{"compound": "tetragonal AgAuF₄", "space_group": "I4/mcm, tetragonal", "method": "HSE06, on r2SCAN's cells", "dE_g/dP (HSE06) [meV per GPa]": -99.7}